{"compound": "the reaction MoBr4(g) → Mo(s) + 2 Br2(g)", "method": "rev-vdW-DF2", "remark": "this method missed its lab check, putting depositions too far uphill", "electronic energy change of the reaction, ΔE [eV]": 2.59, "reaction Gibbs energy at 200 °C with all gaseous species at partial pressures of 1 bar [eV]": 2.11, "reaction Gibbs energy at 300 °C with all gaseous species at partial pressures of 1 bar [eV]": 2.02, "reaction Gibbs energy at 400 °C with all gaseous species at partial pressures of 1 bar [eV]": 1.93}
{"compound": "reaction Ru(acac)3(g) + 24 O3(g) → Ru(s) + 15 CO2(g) + 21/2 H2(g) + 24 O2(g)", "system": "acac: acetylacetonate", "method": "optB88-vdW//rev-vdW-DF2", "remark": "this method missed its lab check, putting depositions too far uphill", "electronic energy change of the reaction, ΔE [eV]": -78.31, "reaction Gibbs energy at 200 °C with all gaseous species at partial pressures of 1 bar [eV]": -95.68, "reaction Gibbs energy at 300 °C with all gaseous species at partial pressures of 1 bar [eV]": -98.95, "reaction Gibbs energy at 400 °C with all gaseous species at partial pressures of 1 bar [eV]": -102.20}